First-principles data

compound; space group; system; functional; remark; result
IrB; Cmcm, No. 63; (010) biaxial strain, ε∥ = +3%, ε⊥ = 0; WC; -; electronic DOS in a window of about ±0.2 eV centered on the Fermi energy 0.127 states/eV per atom
VCo; Pm-3m; +1.5% uniaxial strain along [111]; LDA; -; "electronic DOS in a window of about ±0.2 eV centered on the Fermi energy 1.471 states/eV per atom; ⟨vF⟩ 2.423 10⁵ m/s; spin polarisation in the vicinity of the Fermi level 29.94 %; largest atomic spin magnetic moment 1.063 μ_B; MAE (positive for easy axis) -0.001 meV/atom; uniaxial magnetocrystalline anisotropy constant Ku (positive for easy axis) -0.013 MJ/m³"
NbMoWSSe5; Cm; -; TM; -; electronic DOS in a window of about ±0.2 eV centered on the Fermi energy 0.365 states/eV per atom
Pd3IrY2; R-3m, No. 166; under 4 GPa pressure; LDA; -; electronic DOS in a window of about ±0.2 eV centered on the Fermi energy 0.762 states/eV per atom
Al2CaSb2; R-3m, No. 166; -; N12; -; electronic DOS in a window of about ±0.2 eV centered on the Fermi energy 0.077 states/eV per atom
WNbCN; P3m1, No. 156; under 12 GPa pressure; WC; -; electronic DOS in a window of about ±0.2 eV centered on the Fermi energy 0.443 states/eV per atom
Ti2Rh; I4/mmm; at 5 GPa; r²SCAN+SOC; -; "electronic DOS in a window of about ±0.2 eV centered on the Fermi energy 0.400 states/eV per atom; ⟨vF⟩ 4.677 10⁵ m/s"
SnMg; Pm-3m, No. 221; -; r²SCAN; -; electronic DOS in a window of about ±0.2 eV centered on the Fermi energy 0.459 states/eV per atom
SnZnSr; P-6m2, No. 187; in the SrAgSn lattice; r²SCAN; -; electronic DOS in a window of about ±0.2 eV centered on the Fermi energy 0.502 states/eV per atom
YCu2Sn2; P4/nmm; -1% biaxial strain in the (001) plane; HSE12s; -; "electronic DOS in a window of about ±0.2 eV centered on the Fermi energy 0.284 states/eV per atom; strain energy per atom 1.616 meV/atom; average of the two in-plane principal stresses (tension taken as positive) -1.283 GPa"
YZr8; P6/mmm; on the lattice of ScZr8; v2-sregTM; -; electronic DOS in a window of about ±0.2 eV centered on the Fermi energy 0.704 states/eV per atom
MoSeTe; C2/m, No. 12; -; LDA; -; electronic DOS in a window of about ±0.2 eV centered on the Fermi energy 0.329 states/eV per atom
CrCo2CuO4; C2/m, No. 12; +2.4% equibiaxial strain in (001); r²SCAN; doubtful: the run may have ended in a false, metastable or unconverged electronic or spin state; "electronic DOS in a window of about ±0.2 eV centered on the Fermi energy 0.667 states/eV per atom; spin polarisation in the vicinity of the Fermi level -1.32 %; largest atomic spin magnetic moment 3.654 μ_B"
PbAl2Co2; P-3m1, No. 164; -; r²SCAN; -; electronic DOS in a window of about ±0.2 eV centered on the Fermi energy 0.684 states/eV per atom
MnTa2S2Se4; P3m1, No. 156; -; r²SCAN+rVV10; doubtful: the cells may be in different spin or electronic states, so their differences needn't come from the stated change; "electronic DOS in a window of about ±0.2 eV centered on the Fermi energy 0.365 states/eV per atom; spin polarisation in the vicinity of the Fermi level -7.91 %"
CoW6Ta; P4/mmm, No. 123; in the TaW6Mo lattice; HSE06; -; "electronic DOS in a window of about ±0.2 eV centered on the Fermi energy 0.350 states/eV per atom; spin polarisation in the vicinity of the Fermi level 10.67 %; largest atomic spin magnetic moment 2.067 μ_B"
In2Ba3Ge4; C2/m, No. 12; -; WC; -; electronic DOS in a window of about ±0.2 eV centered on the Fermi energy 0.120 states/eV per atom
GeSbS; C2/m, No. 12; -; HSE06; -; electronic DOS in a window of about ±0.2 eV centered on the Fermi energy 0.093 states/eV per atom
SnRh; C2/m, No. 12; -; r²SCAN; -; "electronic DOS in a window of about ±0.2 eV centered on the Fermi energy 0.243 states/eV per atom; ⟨vF⟩ 4.855 10⁵ m/s"
Cd4SnSe4Te; R3m, No. 160; +1.6% equibiaxial strain in (0001); BEEF-vdW; -; electronic DOS in a window of about ±0.2 eV centered on the Fermi energy 0.139 states/eV per atom
MnNi3S4; P-43m; on the lattice of ZnNi3S4; optB88-vdW+SOC; -; electronic DOS in a window of about ±0.2 eV centered on the Fermi energy 0.594 states/eV per atom
Zr2Ta3CN4; P3m1, No. 156; in the Ta3Nb2CN4 lattice; SG4; -; electronic DOS in a window of about ±0.2 eV centered on the Fermi energy 0.466 states/eV per atom
Sc2YS3; P-3m1, No. 164; uniaxially strained by -3% along [11-20], zero transverse strain; r²SCAN; -; "electronic DOS in a window of about ±0.2 eV centered on the Fermi energy 0.454 states/eV per atom; strain energy per atom 10.03 meV/atom; uniaxial stress (+ tensile, − compressive) -5.699 GPa"
Ti2Co2Pd2GaAl; P-4m2; on the lattice of Mn2Co2Pd2GaAl; AM05; -; "electronic DOS in a window of about ±0.2 eV centered on the Fermi energy 0.911 states/eV per atom; spin polarisation in the vicinity of the Fermi level -2.72 %; largest atomic spin magnetic moment 0.155 μ_B"
ScRhPtSn; I-4m2; +4.5% biaxial strain in the (110) plane; PBEsol; -; "electronic DOS in a window of about ±0.2 eV centered on the Fermi energy 0.506 states/eV per atom; ⟨vF⟩ 2.637 10⁵ m/s; strain energy per atom 66.91 meV/atom; average of the two in-plane principal stresses (tension taken as positive) 13.40 GPa"
Zr2TiGe2; P4/mbm; -; PBEsol; -; electronic DOS in a window of about ±0.2 eV centered on the Fermi energy 1.007 states/eV per atom
PdZnLa4N4; Cmmm, No. 65; -; r²SCAN-L; -; electronic DOS in a window of about ±0.2 eV centered on the Fermi energy 0.415 states/eV per atom
RaN2; C2/c, No. 15; -; TASK; -; electronic DOS in a window of about ±0.2 eV centered on the Fermi energy 0.600 states/eV per atom
Ir2SrBaO6; P3m1, No. 156; -; mBEEF; -; electronic DOS in a window of about ±0.2 eV centered on the Fermi energy 0.498 states/eV per atom
Fe2La2O3S2; I4/mmm, No. 139; uniaxially strained by +2.4% along [110], zero transverse strain; r²SCAN; doubtful: the average over energy may be far from the value at the Fermi level itself, and can even change the other way; electronic DOS in a window of about ±0.2 eV centered on the Fermi energy 0.269 states/eV per atom
Co3NiCu2; P4mm; +1% biaxial strain in the (001) plane, other dimensions held; PBEsol; -; "electronic DOS in a window of about ±0.2 eV centered on the Fermi energy 0.999 states/eV per atom; spin polarisation in the vicinity of the Fermi level -67.03 %; largest atomic spin magnetic moment 1.627 μ_B; average of the two in-plane principal stresses (tension taken as positive) 4.193 GPa"
MoTaBa2O6; Fm-3m, No. 225; under 10 GPa pressure; OFR2; -; electronic DOS in a window of about ±0.2 eV centered on the Fermi energy 0.392 states/eV per atom